Relaxed structures from a DFT study of interstitial Mg in GaAl3P4 (P-43m)

They can include metastable forms and reference structures, such as a clean host or a free molecule. Learned potentials proposed many of the starting structures, and made any amorphous part.

A periodic cell (Al18Ga6MgP24, charge +2), relaxed in r2SCAN with forces of up to 0.13 eV/Å left:
49
Lattice="-5.4726 -5.4726 5.4726 -5.4726 5.4726 5.4726 -5.4726 0 -10.9453" pbc="T T T"
P -6.81 1.319 -6.847
Al -8.196 -2.616 -5.461
Al -8.197 2.595 -5.462
Ga -5.448 -0.007 -5.441
P -9.591 -4.08 -4.057
P -6.806 -1.361 -4.071
P -9.581 1.316 -4.078
Al -10.883 2.777 -2.779
Al -10.98 -2.696 -2.676
Al -8.177 -0.007 -2.711
Al -2.736 -0.02 -2.733
Al -5.404 2.67 -2.668
P -9.531 -1.397 -1.364
P -4.098 -1.373 -1.366
P -12.274 1.395 -1.398
P -6.828 1.353 -1.345
P -9.575 4.071 -1.321
Al -8.176 -2.747 0.033
Mg -13.667 -0.012 0.01
Ga -10.805 -0.009 0.02
Ga -5.459 -0.023 0.009
Ga -0.117 -0.01 -0.001
Al -8.174 2.719 0.023
P -9.554 -4.112 1.372
P -12.278 -1.421 1.419
P -6.822 -1.373 1.382
P -9.539 1.373 1.404
P -4.09 1.354 1.364
P -6.83 4.107 1.376
Al -5.467 -2.746 2.736
Al -8.181 -0.018 2.75
Al -2.741 -0.005 2.732
Al -5.513 2.671 2.685
Al -10.925 2.726 2.754
Al -13.667 -0.008 2.88
P -6.853 -4.1 4.086
P -9.559 -1.366 4.112
P -4.111 -1.363 4.089
P -12.278 1.375 4.138
P -6.833 1.36 4.119
P -4.113 4.054 4.074
Al -8.217 -2.753 5.467
Ga -10.93 -0.022 5.482
Ga -5.469 -0.009 5.46
Al -8.216 2.726 5.454
P -6.817 -1.401 6.812
P -9.583 1.377 6.826
P -6.863 4.074 6.855
Al -8.197 -0.009 8.084

A periodic cell (Al18Ga6MgP24), relaxed in r2SCAN with forces of up to 0.10 eV/Å left:
49
Lattice="-5.4726 -5.4726 5.4726 -5.4726 5.4726 5.4726 -5.4726 0 -10.9453" pbc="T T T"
P -6.893 1.359 -6.834
Al -8.332 -2.666 -5.53
Al -8.284 2.696 -5.465
Ga -5.54 0.038 -5.429
P -9.572 -4.146 -4.113
P -6.855 -1.43 -4.123
P -9.628 1.3 -4.13
P -4.136 1.361 -4.077
Al -8.212 -0.076 -2.768
Al -10.969 -2.778 -2.739
Al -2.755 -0.006 -2.733
Al -10.96 2.725 -2.749
Al -5.518 2.699 -2.693
Al -5.447 -2.665 -2.648
P -9.575 -1.475 -1.407
P -12.46 1.425 -1.43
P -4.101 -1.333 -1.304
P -6.858 1.305 -1.343
P -9.705 4.088 -1.269
Ga -10.005 0.842 -0.967
Al -8.241 -2.781 -0.017
Al -8.226 2.73 -0.009
Ga -5.503 -0.006 0.051
Mg -11.951 0.748 0.973
P -6.882 -1.406 1.363
P -1.38 -1.362 1.368
P -4.138 1.37 1.391
P -6.866 4.11 1.36
P -12.502 -1.531 1.52
P -9.554 1.427 1.48
Al -5.514 -2.761 2.723
Al -2.763 -0.004 2.731
Al -5.523 2.731 2.736
Al -8.24 -0.054 2.757
Al -13.834 -0.122 2.858
P -6.867 -4.11 4.107
P -9.605 -1.403 4.118
P -4.195 -1.334 4.066
P -12.329 1.326 4.063
P -6.898 1.36 4.099
P -4.154 4.074 4.104
Al -8.245 -2.76 5.481
Ga -10.957 -0.017 5.466
Ga -5.558 -0.011 5.468
Al -8.221 2.732 5.494
Ga -5.498 5.46 5.455
P -6.88 -1.404 6.846
P -9.603 1.355 6.836
Al -8.271 -0.051 8.201

A periodic cell (Al18Ga6MgP24, charge +1, atomic moments summing to 0.4 μB), relaxed in r2SCAN with forces of up to 0.11 eV/Å left:
49
Lattice="-5.4726 -5.4726 5.4726 -5.4726 5.4726 5.4726 -5.4726 0 -10.9453" pbc="T T T"
P -6.881 1.348 -6.828
Al -8.368 -2.633 -5.551
Ga -5.516 0.006 -5.451
Al -8.248 2.73 -5.459
P -9.558 -4.16 -4.11
P -6.856 -1.437 -4.121
P -9.61 1.328 -4.118
P -4.14 1.351 -4.089
Al -10.99 -2.799 -2.763
Al -8.218 -0.042 -2.765
Al -10.977 2.719 -2.767
Al -2.74 0.005 -2.743
Al -5.519 2.731 -2.728
Al -5.423 -2.635 -2.614
P -9.526 -1.514 -1.463
P -6.869 1.33 -1.37
P -12.424 1.406 -1.414
P -4.078 -1.317 -1.301
P -9.695 4.017 -1.272
Ga -10.29 0.505 -0.687
Al -8.223 -2.8 -0.001
Ga -5.505 0.014 0.031
Al -8.199 2.723 0.011
Mg -12.171 1.057 1.187
P -6.876 -1.398 1.342
P -12.392 -1.415 1.415
P -1.375 -1.359 1.361
P -9.565 1.405 1.44
P -4.132 1.376 1.375
P -6.853 4.114 1.358
Al -5.514 -2.761 2.706
Al -2.755 0.007 2.715
Al -5.512 2.727 2.73
Al -8.23 -0.064 2.751
Al -13.827 -0.205 2.855
P -4.2 -1.318 4.04
P -6.853 -4.107 4.101
P -9.597 -1.407 4.106
P -12.333 1.313 4.052
P -6.896 1.364 4.089
P -4.142 4.066 4.098
Ga -5.486 5.45 5.438
Al -8.233 -2.757 5.469
Ga -10.938 -0.025 5.457
Ga -5.541 0.011 5.465
Al -8.213 2.727 5.494
P -6.862 -1.396 6.834
P -9.592 1.352 6.835
Al -8.263 -0.064 8.196

A periodic cell (Al18Ga6MgP24, charge +2), relaxed in r2SCAN with forces of up to 0.11 eV/Å left:
49
Lattice="-5.4726 -5.4726 5.4726 -5.4726 5.4726 5.4726 -5.4726 0 -10.9453" pbc="T T T"
P -6.877 1.349 -6.837
Al -8.219 -2.731 -5.597
Ga -5.42 0.054 -5.53
Al -8.229 2.738 -5.485
P -9.607 -4.132 -4.13
P -6.814 -1.345 -4.13
P -9.598 1.385 -4.125
P -4.113 1.352 -4.077
Al -10.956 2.736 -2.752
Al -11.078 -2.732 -2.746
Mg -8.21 -2.739 -2.737
Al -2.721 -0.005 -2.727
Al -8.211 0.125 -2.736
Al -5.467 2.737 -2.721
P -12.31 1.351 -1.396
P -9.59 4.068 -1.355
P -4.075 -1.354 -1.343
P -9.607 -1.346 -1.343
P -6.824 1.385 -1.349
Ga -5.465 -0.002 0.006
Al -8.191 2.738 0.012
Al -8.203 -2.731 0.125
Ga -10.999 0.055 0.055
P -12.303 -1.403 1.353
P -6.822 -1.351 1.392
P -1.376 -1.369 1.376
P -9.544 1.35 1.364
P -4.111 1.372 1.361
P -6.843 4.1 1.38
Al -5.475 -2.745 2.736
Al -13.683 -0.12 2.736
Al -2.758 -0.001 2.712
Al -10.816 2.742 2.745
Al -5.474 2.722 2.735
Al -8.19 0 2.76
P -6.848 -4.094 4.1
P -9.571 -1.37 4.095
P -4.126 -1.351 4.08
P -12.286 1.341 4.13
P -6.838 1.373 4.111
P -4.106 4.099 4.091
Ga -5.539 5.412 5.407
Al -8.224 -2.746 5.467
Ga -10.881 -0.062 5.535
Ga -5.483 -0.002 5.464
Al -8.198 2.726 5.479
P -6.872 -1.353 6.815
P -9.574 1.378 6.845
Al -8.227 -0.005 8.198

A periodic cell (Al18Ga6MgP24, charge +1, atomic moments summing to 0.2 μB), relaxed in r2SCAN:
49
Lattice="-5.4726 -5.4726 5.4726 -5.4726 5.4726 5.4726 -5.4726 0 -10.9453" pbc="T T T"
Al -8.149 -0.056 -8.178
P -6.83 1.369 -6.863
Al -8.201 -2.747 -5.496
Ga -10.922 -0.019 -5.485
Ga -5.487 -0.019 -5.513
Al -8.201 2.725 -5.497
P -9.567 -4.105 -4.124
P -12.284 -1.356 -4.099
P -6.838 -1.375 -4.137
P -9.574 1.368 -4.135
Al -10.927 -2.743 -2.753
Al -8.256 -0.055 -2.815
Al -10.948 2.728 -2.77
Al -13.665 -0.003 -2.749
Al -2.773 0.059 -2.717
P -6.854 -4.086 -1.411
P -15.02 -1.356 -1.369
P -9.574 -1.373 -1.389
P -4.083 -1.398 -1.413
P -12.308 1.369 -1.398
P -6.874 1.351 -1.43
P -9.595 4.116 -1.421
Ga -10.961 -0.015 -0.051
Al -8.207 -2.738 -0.032
Ga -5.464 -0.108 -0.022
Ga -16.393 -0.013 0
Al -8.334 2.731 -0.026
Mg -5.471 2.737 -0.029
P -9.563 -4.127 1.309
P -12.33 -1.356 1.324
P -9.607 1.345 1.346
P -6.847 -1.4 1.363
P -4.056 1.353 1.383
P -6.872 4.116 1.384
Al -10.935 -2.742 2.582
Al -5.454 -2.739 2.726
Al -13.683 -0.002 2.703
Al -8.159 0.06 2.666
Al -10.95 2.733 2.701
Al -5.463 2.729 2.84
P -9.53 -1.355 4.04
P -6.802 -4.127 4.077
P -4.094 -1.377 4.092
P -6.841 1.349 4.112
Al -8.072 -2.74 5.45
Ga -10.938 0.14 5.456
Al -8.196 2.736 5.455
P -9.546 1.391 6.842
P -6.829 4.1 6.814

A periodic cell (Al18Ga6MgP24, charge +1, atomic moments summing to 0.3 μB), relaxed in r2SCAN:
49
Lattice="-5.4726 -5.4726 5.4726 -5.4726 5.4726 5.4726 -5.4726 0 -10.9453" pbc="T T T"
Al -8.173 -0.012 -8.195
P -9.553 -1.383 -6.84
P -6.808 1.347 -6.832
Ga -5.433 0.005 -5.472
Al -8.155 2.705 -5.464
Ga -10.889 5.41 -5.461
Al -8.188 -2.705 -5.43
Ga -10.897 -0.059 -5.424
P -9.567 -4.108 -4.119
P -12.324 -1.402 -4.077
P -6.809 -1.337 -4.101
P -9.552 1.365 -4.096
P -12.287 4.087 -4.094
Al -5.433 -2.7 -2.767
Al -2.722 -0.043 -2.75
Al -10.922 -2.768 -2.71
Al -8.187 0.002 -2.729
Al -5.47 2.697 -2.73
Al -10.873 2.766 -2.727
Al -13.51 0.103 -2.581
P -6.911 -3.99 -1.462
P -15.002 -1.406 -1.395
P -9.579 -1.35 -1.372
P -6.824 1.348 -1.36
P -9.514 4.116 -1.351
P -4.071 -1.385 -1.349
P -12.206 1.461 -1.275
Al -8.23 -2.702 0.01
Ga -10.894 0.004 0.043
Ga -5.458 -0.014 -0.002
Al -8.177 2.702 -0.004
P -9.542 -4.108 1.38
P -12.284 -1.372 1.377
P -6.812 -1.386 1.378
P -9.526 1.362 1.407
P -4.074 1.374 1.371
P -6.792 4.062 1.384
Al -5.433 -2.741 2.73
Al -13.678 0.001 2.706
Al -8.19 -0.051 2.753
Al -5.571 2.588 2.877
P -6.731 -4.222 4.032
P -9.553 -1.416 4.134
P -6.877 1.254 4.203
Al -8.044 -2.886 5.346
Ga -11.094 0.12 5.316
Al -8.191 2.73 5.5
Mg -9.577 -1.344 6.806
P -9.542 1.319 6.858

A periodic cell (Al18Ga6MgP24), relaxed in r2SCAN:
49
Lattice="-5.4726 -5.4726 5.4726 -5.4726 5.4726 5.4726 -5.4726 0 -10.9453" pbc="T T T"
P -6.89 -1.435 -9.477
Al -8.242 -0.031 -8.149
P -6.78 1.389 -6.885
P -9.564 -1.379 -6.805
Al -8.131 -2.686 -5.46
Ga -10.928 -0.018 -5.456
Ga -5.415 0.036 -5.499
Al -8.173 2.741 -5.489
Mg -11.57 -4.579 -4.595
P -12.271 -1.388 -4.083
P -6.778 -1.304 -4.119
P -9.54 1.374 -4.115
P -9.379 -3.915 -3.934
Al -2.742 -0.021 -2.758
Al -5.47 -2.714 -2.742
Al -13.652 -0.003 -2.725
Al -8.155 0.043 -2.743
Al -10.888 2.729 -2.715
Al -10.798 -2.595 -2.614
P -14.962 -1.415 -1.415
P -4.123 -1.365 -1.383
P -12.281 1.38 -1.358
P -6.797 1.41 -1.382
P -9.532 4.118 -1.373
P -6.807 -4.075 -1.344
P -9.499 -1.243 -1.276
Al -8.163 -2.704 0.014
Ga -5.463 -0.001 -0.041
Al -8.179 2.749 -0.01
Ga -10.922 0.066 0.056
P -9.543 -4.076 1.347
P -4.027 1.325 1.3
P -6.797 4.1 1.343
P -12.293 -1.348 1.364
P -6.79 -1.343 1.368
P -9.537 1.413 1.396
Al -10.912 -2.71 2.712
Al -5.418 -2.708 2.715
Al -8.168 0.011 2.732
Al -5.377 2.676 2.663
Al -13.626 0.02 2.771
P -6.895 -3.989 4.026
P -9.594 -1.301 4.084
P -6.785 1.344 4.1
Ga -6.351 4.444 4.447
Al -8.248 -2.635 5.42
Al -8.218 2.726 5.438
Ga -10.942 0.031 5.483
P -9.543 1.354 6.842

A periodic cell (Al18Ga6MgP24), relaxed in r2SCAN with forces of up to 0.21 eV/Å left:
49
Lattice="-5.4726 -5.4726 5.4726 -5.4726 5.4726 5.4726 -5.4726 0 -10.9453" pbc="T T T"
P -6.861 1.386 -6.882
P -9.576 -1.289 -6.81
P -9.589 4.087 -6.822
Al -8.227 -2.714 -5.495
Ga -5.49 0.009 -5.536
Al -8.218 2.737 -5.484
P -9.611 -4.085 -4.159
P -6.86 -1.327 -4.152
P -9.602 1.401 -4.119
Al -10.985 -2.728 -2.796
Al -5.529 -2.723 -2.794
Al -8.233 0.032 -2.782
Al -10.982 2.746 -2.759
Al -5.487 2.725 -2.776
Al -2.866 -0.071 -2.702
P -7 -3.981 -1.502
P -9.71 -1.253 -1.458
P -4.186 -1.406 -1.366
P -12.367 1.39 -1.4
P -6.859 1.362 -1.397
P -9.607 4.11 -1.417
Al -8.371 -2.607 -0.184
Al -8.263 2.726 -0.062
Ga -5.522 -0.034 -0.007
Ga -11.027 0.058 -0.006
Mg -6.505 -4.456 0.832
P -9.568 -4.098 1.293
P -6.899 -1.415 1.328
P -1.385 -1.363 1.326
P -4.127 1.33 1.314
P -9.606 1.371 1.34
P -12.339 -1.366 1.352
P -6.973 4.043 1.402
Al -13.734 0.016 2.69
Al -8.239 -0.009 2.71
Al -2.747 0.003 2.691
Al -5.461 2.734 2.723
Al -5.428 -2.62 2.793
P -6.815 -4.162 3.997
P -9.55 -1.432 3.995
P -6.854 1.352 4.074
Al -8.185 -2.802 5.37
Al -8.211 2.749 5.424
Ga -5.474 5.456 5.444
Ga -5.501 0.031 5.488
Ga -10.012 -0.972 6.288
P -6.868 -1.376 6.779
P -9.54 1.478 6.893
Al -8.245 -0.039 8.199

A periodic cell (Al18Ga6MgP24, charge +1, atomic moments summing to 0.3 μB), relaxed in r2SCAN:
49
Lattice="-5.4726 -5.4726 5.4726 -5.4726 5.4726 5.4726 -5.4726 0 -10.9453" pbc="T T T"
P -6.748 1.271 -6.913
P -9.558 -1.365 -6.824
P -9.566 4.077 -6.814
Al -8.06 2.61 -5.598
Ga -5.429 -0.046 -5.467
Al -8.206 -2.723 -5.447
P -9.556 -4.132 -4.089
P -12.299 -1.364 -4.098
P -6.828 -1.366 -4.097
P -9.562 1.395 -4.1
P -12.282 4.08 -4.092
Mg -9.607 4.154 -4.143
Al -2.753 0.021 -2.773
Al -10.921 -2.722 -2.745
Al -5.415 -2.687 -2.729
Al -13.678 -0.029 -2.722
Al -8.187 0.008 -2.726
Al -5.466 2.727 -2.715
Al -11.057 2.607 -2.593
P -9.567 -1.362 -1.372
P -4.059 -1.335 -1.353
P -6.823 1.368 -1.364
P -9.54 4.085 -1.4
P -6.746 -3.993 -1.277
P -12.365 1.273 -1.27
Al -8.203 -2.685 0.037
Ga -10.91 -0.038 0.048
Ga -5.453 0.025 -0.001
Al -8.167 2.725 0.008
P -9.585 -4.085 1.347
P -12.34 -1.38 1.391
P -6.826 -1.319 1.371
P -9.565 1.387 1.374
P -4.083 1.383 1.375
P -6.824 4.12 1.378
Al -5.448 -2.68 2.705
Al -8.201 0.024 2.742
Al -2.737 -0.022 2.721
Al -5.481 2.715 2.741
Al -13.524 0.124 2.886
P -6.932 -3.971 4.005
P -9.592 -1.332 4.096
P -6.838 1.369 4.112
Ga -5.642 -5.335 5.306
Al -8.244 -2.68 5.481
Ga -10.908 0.021 5.512
Ga -5.469 0.008 5.468
Al -8.196 2.721 5.466
P -9.543 1.38 6.878

A periodic cell (Al36Ga12MgP48, charge +2), relaxed in r2SCAN:
97
Lattice="5.4726 10.9453 5.4726 5.4726 5.4726 -10.9453 -5.4726 10.9453 -5.4726" pbc="T T T"
P 1.351 17.824 -15.009
Al 2.74 16.416 -13.537
P 4.085 12.313 -12.31
P 1.346 15.029 -12.284
P 4.124 17.807 -12.281
P 4.099 23.262 -12.302
Ga 5.467 10.964 -10.935
Al 2.742 13.678 -10.924
Ga -0.004 16.429 -10.928
Ga 5.484 16.412 -10.923
Al 2.731 19.16 -10.923
Ga 5.461 21.869 -10.949
P 4.102 9.579 -9.587
P 1.372 12.301 -9.574
P 6.842 12.318 -9.572
P 4.106 15.048 -9.573
P -1.384 15.057 -9.581
P 1.369 17.787 -9.568
P 6.844 17.791 -9.572
P 4.101 20.522 -9.569
P 6.821 23.229 -9.558
Al 0.051 13.738 -8.262
Al 2.752 10.95 -8.208
Al 8.202 10.958 -8.199
Al 5.473 13.683 -8.205
Al 2.74 16.417 -8.211
Al 8.19 16.406 -8.215
Al 5.469 19.15 -8.21
Al 2.731 21.888 -8.212
Al 8.212 21.868 -8.203
Al 5.468 24.619 -8.204
Al 5.424 8.266 -8.15
P 1.388 9.557 -6.859
P -1.357 12.354 -6.882
P 4.102 17.784 -6.851
P 9.547 17.809 -6.864
P 4.098 6.832 -6.841
P 6.85 9.585 -6.83
P 4.106 12.316 -6.844
P 1.374 15.054 -6.835
P 6.836 15.051 -6.84
P 1.368 20.522 -6.846
P 6.838 20.518 -6.844
P 4.098 23.259 -6.849
Al 2.753 8.207 -5.463
Mg -2.738 10.945 -5.472
Ga 0.132 10.948 -5.471
Ga 5.469 10.951 -5.467
Al 2.755 13.688 -5.479
Al 8.186 13.676 -5.476
Al -2.737 13.824 -5.469
Ga 0.007 16.434 -5.482
Ga 5.467 16.419 -5.477
Ga 10.809 16.421 -5.475
Al 2.734 19.147 -5.497
Al 8.19 19.16 -5.466
Ga 5.48 21.898 -5.493
P 1.371 6.842 -4.114
P -1.349 9.538 -4.066
P 4.108 9.577 -4.103
P 1.395 12.333 -4.083
P 6.838 12.312 -4.101
P 4.11 15.048 -4.109
P 9.552 15.032 -4.087
P -1.346 15.08 -4.082
P 1.385 17.785 -4.11
P 6.837 17.785 -4.106
P 4.124 20.505 -4.136
Al 2.732 21.889 -2.88
Al -0.052 19.097 -2.795
Al 2.741 5.488 -2.738
Al 0.053 8.154 -2.677
Al 5.474 8.21 -2.735
Al 2.752 10.934 -2.728
Al 0.006 13.685 -2.726
Al 5.471 13.678 -2.741
Al 2.734 16.394 -2.747
Al 8.19 16.421 -2.732
Al 5.473 19.146 -2.745
P 1.344 4.133 -1.388
P 4.102 6.848 -1.371
P 1.374 9.582 -1.36
P 4.101 12.318 -1.375
P 1.372 15.047 -1.366
P 6.838 15.047 -1.374
P 4.121 17.756 -1.39
P 1.347 20.485 -1.407
Al 2.737 8.203 0.004
Ga 5.464 10.938 -0.022
Al 2.735 13.672 -0.002
Al 8.212 13.688 -0.02
Ga 5.481 16.398 0.005
Al 2.735 19.012 0
P 6.819 12.335 1.337
P 4.1 9.585 1.363
P 4.099 15.046 1.363
Al 5.466 13.687 2.727

A periodic cell (Al36Ga12MgP48), relaxed in r2SCAN with forces of up to 0.10 eV/Å left:
97
Lattice="5.4726 10.9453 5.4726 5.4726 5.4726 -10.9453 -5.4726 10.9453 -5.4726" pbc="T T T"
Al 2.592 16.246 -13.535
P 4.077 12.273 -12.276
P 4.082 23.237 -12.306
P 1.238 14.972 -12.186
Al 2.721 19.113 -10.958
Ga 5.448 10.933 -10.924
Al 2.717 13.637 -10.912
Ga -0.077 16.412 -10.88
Ga 5.455 16.393 -10.936
Ga 5.427 21.88 -10.897
Ga 5.466 27.339 -10.932
P 4.147 9.497 -9.6
P 1.365 12.258 -9.574
P 6.837 12.293 -9.573
P 4.087 15.029 -9.561
P 1.351 17.778 -9.573
P 6.831 17.762 -9.572
P 4.072 20.473 -9.568
P -1.402 15.018 -9.542
P 6.791 23.219 -9.537
Al 5.492 8.155 -8.193
Al 2.791 10.859 -8.249
Al 8.192 10.921 -8.199
Al 0.038 13.682 -8.19
Al 5.478 13.659 -8.2
Al 2.731 16.429 -8.203
Al 8.196 16.386 -8.202
Al 5.46 19.122 -8.201
Al 2.706 21.848 -8.199
Al 8.184 21.86 -8.183
Al 5.418 24.584 -8.183
P 1.402 9.487 -6.88
P 4.122 12.281 -6.851
P -1.485 12.374 -6.88
P 4.091 6.823 -6.833
P 6.837 9.546 -6.837
P 6.831 15.031 -6.831
P 1.359 15.1 -6.831
P 4.094 17.779 -6.825
P 9.566 17.754 -6.839
P 1.343 20.494 -6.825
P 6.824 20.482 -6.832
P 4.056 23.219 -6.827
Ga 0.975 11.789 -6.449
Al 2.731 8.193 -5.459
Ga 5.481 10.934 -5.469
Al 2.728 13.686 -5.512
Al 8.192 13.661 -5.462
Al -2.83 13.752 -5.506
Ga -0.012 16.433 -5.465
Ga 5.47 16.405 -5.463
Al 2.72 19.136 -5.456
Al 8.199 19.114 -5.471
Ga 5.46 21.867 -5.478
Mg -0.964 11.648 -4.508
P 1.353 6.831 -4.094
P 4.097 9.573 -4.102
P -4.054 12.257 -4.084
P 6.833 12.298 -4.084
P -1.375 15.019 -4.101
P 4.098 15.039 -4.106
P 9.561 15.029 -4.092
P 1.356 17.773 -4.08
P 6.829 17.766 -4.096
P 4.091 20.507 -4.096
P 1.408 12.385 -3.989
P -1.544 9.395 -3.929
Al 2.719 5.462 -2.734
Al -0.019 8.153 -2.685
Al 5.454 8.195 -2.73
Al 2.732 10.912 -2.704
Al 5.456 13.668 -2.731
Al 2.741 16.407 -2.729
Al 8.193 16.398 -2.725
Al -0.02 19.131 -2.722
Al 5.454 19.13 -2.734
Al 2.698 21.848 -2.73
Al 0.032 13.756 -2.639
P 1.306 4.132 -1.392
P 4.079 6.833 -1.367
P 1.347 9.555 -1.356
P -1.39 12.264 -1.415
P 4.095 12.3 -1.357
P 6.826 15.03 -1.359
P 4.086 17.776 -1.351
P 1.38 15.088 -1.299
P 1.347 20.488 -1.349
Al 2.72 8.191 0.005
Ga 5.457 10.926 0.013
Al 2.734 13.658 0.023
Al 8.185 13.66 0.017
Ga 5.461 16.403 0.01
Al 2.676 19.095 0.027
P 4.088 9.551 1.375
P 6.82 12.293 1.381
P 4.086 15.039 1.384
Al 5.443 13.655 2.737

A periodic cell (Al36Ga12MgP48, charge +1, atomic moments summing to 0.2 μB), relaxed in r2SCAN:
97
Lattice="5.4726 10.9453 5.4726 5.4726 5.4726 -10.9453 -5.4726 10.9453 -5.4726" pbc="T T T"
Ga 0.011 16.407 -16.4
Al 0.013 13.692 -13.681
P 1.369 15.059 -12.315
Al 2.739 13.693 -10.957
Al 2.727 19.15 -10.964
Al 2.882 8.213 -10.95
Ga 0.004 11.064 -10.939
Ga -0.001 16.415 -10.946
P 4.131 9.6 -9.56
P 1.387 12.34 -9.557
P -1.37 15.059 -9.576
P 4.105 15.051 -9.582
P 1.362 17.8 -9.583
P 4.082 20.543 -9.606
Al 5.486 19.162 -8.359
Al 2.68 16.369 -8.265
Al 2.79 5.427 -8.155
Al 5.494 8.207 -8.206
Al 2.741 10.945 -8.203
Al -2.791 10.998 -8.154
Al -0.012 13.693 -8.206
Al 5.469 13.669 -8.224
Al 2.729 21.889 -8.216
Al -0.005 8.214 -8.063
P 6.86 15.03 -6.864
P 4.066 17.788 -6.879
P 1.339 20.543 -6.864
P 6.89 20.539 -6.893
P 4.085 23.281 -6.859
P 4.106 6.862 -6.839
P 1.385 9.6 -6.814
P 6.843 9.585 -6.847
P -1.369 12.324 -6.832
P 4.102 12.321 -6.843
P 1.364 15.051 -6.84
Al 2.737 2.747 -5.459
Ga 0.017 5.462 -5.461
Al -2.743 8.225 -5.461
Al 2.738 8.207 -5.451
Ga 5.472 10.938 -5.473
Al -2.739 13.691 -5.462
Al 2.722 13.669 -5.476
Al 8.213 13.668 -5.464
Ga 5.48 16.289 -5.466
Ga -0.019 16.408 -5.473
Al 2.587 19.163 -5.459
Mg 5.472 19.179 -5.473
Ga -0.009 10.95 -5.449
P 1.367 6.843 -4.098
P -1.375 9.579 -4.097
P 4.099 9.585 -4.102
P -4.099 12.316 -4.105
P 1.365 12.32 -4.098
P 6.84 12.314 -4.105
P 4.081 15.031 -4.086
P 9.573 15.046 -4.102
P -1.373 15.053 -4.097
P 1.336 17.772 -4.082
P 6.879 17.789 -4.066
P 4.052 20.54 -4.055
Al -2.682 5.525 -2.791
Al 0.011 2.753 -2.743
Al 2.736 5.474 -2.736
Al 0.009 8.218 -2.739
Al 5.453 8.204 -2.746
Al -2.737 10.947 -2.736
Al 2.731 10.945 -2.739
Al -0.001 13.686 -2.737
Al 5.48 13.669 -2.733
Al 2.727 16.414 -2.733
Al -0.017 19.166 -2.732
P 1.376 4.106 -1.374
P 4.098 6.846 -1.369
P -1.36 6.851 -1.369
P 1.375 9.579 -1.374
P -1.37 12.319 -1.374
P 4.098 12.32 -1.377
P 6.843 15.046 -1.372
P 1.366 15.058 -1.373
P -1.376 17.794 -1.375
P 1.362 20.524 -1.368
P 4.08 17.769 -1.338
Ga 0.022 5.477 -0.008
Al 2.734 8.213 0
Ga -0.002 10.935 -0.019
Ga 5.458 10.954 0.005
Al 2.741 13.692 -0.017
Ga 0.004 16.427 -0.014
P 1.391 12.298 1.336
P 1.374 6.847 1.365
P 4.1 9.586 1.366
P 6.835 12.323 1.365
P 4.104 15.051 1.361
P 1.364 17.795 1.363
Al 2.734 5.473 2.731
Al 2.74 10.941 2.727
P 4.134 12.296 4.08

A periodic cell (Al18Ga6MgP24, charge +2), relaxed in r2SCAN:
49
Lattice="-5.4726 -5.4726 5.4726 -5.4726 5.4726 5.4726 -5.4726 0 -10.9453" pbc="T T T"
P -9.566 -1.378 -6.834
P -6.829 1.381 -6.827
P -9.532 4.072 -6.84
Al -8.193 -2.732 -5.479
Ga -5.444 -0.008 -5.443
Al -8.33 2.58 -5.336
P -9.494 -4.199 -4.176
P -12.321 -1.402 -4.06
P -6.833 -1.383 -4.104
P -4.084 1.345 -4.088
P -12.303 4.094 -4.087
P -9.641 1.273 -4.011
Al -10.813 -2.892 -2.859
Al -5.475 -2.711 -2.695
Al -8.177 -0.035 -2.705
Al -2.719 -0.009 -2.726
Al -10.95 2.739 -2.712
Al -5.438 2.692 -2.72
P -9.579 -1.411 -1.356
P -4.093 -1.354 -1.362
P -12.311 1.33 -1.361
P -6.837 1.357 -1.356
P -9.572 4.087 -1.354
Mg -12.273 -1.357 -1.324
Al -8.197 -2.778 0.031
Ga -5.469 -0.016 0.008
Al -8.158 2.761 0.006
Ga -10.781 0.119 0.152
P -12.293 -1.406 1.364
P -6.854 -1.366 1.369
P -4.105 1.342 1.372
P -6.806 4.107 1.393
P -9.487 1.442 1.461
Al -5.498 -2.714 2.75
Al -2.741 0 2.732
Al -5.455 2.697 2.73
Al -13.662 -0.039 2.755
Al -8.172 -0.021 2.782
P -6.827 -4.111 4.114
P -9.565 -1.384 4.113
P -12.32 1.357 4.091
P -6.819 1.363 4.138
Ga -10.958 -0.021 5.448
Al -8.226 -2.778 5.484
Ga -5.481 -0.038 5.477
Al -8.194 2.761 5.458
Ga -5.482 5.438 5.455
P -9.645 1.438 6.774
Al -8.34 0.106 8.078

A periodic cell (Al18Ga6MgP24, charge +1, atomic moments summing to 0.2 μB), relaxed in r2SCAN:
49
Lattice="-5.4726 -5.4726 5.4726 -5.4726 5.4726 5.4726 -5.4726 0 -10.9453" pbc="T T T"
P -6.823 1.318 -6.832
Al -8.217 -2.597 -5.455
Ga -5.455 -0.018 -5.434
Al -8.205 2.609 -5.449
P -9.605 -4.078 -4.054
P -6.828 -1.354 -4.061
P -9.597 1.323 -4.073
P -4.094 1.362 -4.087
Al -10.902 2.788 -2.763
Al -10.998 -2.682 -2.67
Al -5.464 -2.733 -2.701
Al -8.201 -0.002 -2.702
Al -2.75 -0.005 -2.718
Al -5.417 2.671 -2.658
P -9.551 -1.392 -1.351
P -12.293 1.395 -1.378
P -6.825 -4.085 -1.327
P -4.106 -1.364 -1.349
P -6.847 1.361 -1.335
P -9.58 4.076 -1.32
Mg -13.681 -0.015 0.022
Ga -10.816 -0.015 0.04
Ga -5.473 -0.004 0.021
Ga -0.132 -0.016 -0.006
Al -8.19 2.718 0.037
Al -8.189 -2.741 0.051
P -12.292 -1.413 1.433
P -6.833 -1.365 1.393
P -1.395 -1.389 1.39
P -9.56 1.386 1.422
P -4.102 1.36 1.382
P -6.851 4.116 1.383
Al -5.491 -2.74 2.747
Al -2.75 -0.009 2.745
Al -5.532 2.679 2.691
Al -8.196 -0.004 2.756
Al -13.68 -0.009 2.88
P -6.874 -4.083 4.101
P -9.577 -1.355 4.118
P -4.136 -1.352 4.1
P -6.85 1.37 4.123
P -4.125 4.053 4.086
Al -8.247 -2.745 5.476
Ga -10.948 -0.005 5.488
Ga -5.497 -0.011 5.478
Al -8.226 2.73 5.464
P -6.85 -1.395 6.834
P -9.602 1.391 6.838
Al -8.221 -0.006 8.106
